Computed values

We ran PBEsol ΔSCF on r2SCAN+rVV10 geometries on a surface Y atom (bonded to 5 O and F, and to Cl of the adsorbate; 1.4 Å below the adsorbate-free surface's top heavy atom; one of 2 alike) beside reacted MoO2Cl2 (split into ClMoO2 (on O and Y) and Cl (on Y)) on surface-fluorinated bixbyite Y$_2$O$_3$(111) (3.1 F_br/nm²) (at a coverage of 0.52/nm²) (remark: its lab check passed, but had no case like this; other products may be lower; less sure for a transition metal in a compound) and found that its ΔE$_B$(Y 3d5/2) relative to the substrate line is 0.61 eV.